First-principles data

Q: What does GGA-PBEsol give for Co9FePd2 (space group #156)?
A: The elastic constant C13 is 131.2 GPa, the elastic constant C33 is 408.1 GPa, the elastic constant C44 is 57.36 GPa, the largest spin moment on one atom is 2.641 μB, the Poisson's ratio (Hill average) is 0.338 and the longitudinal speed of sound in a polycrystal is 5.886 km/s.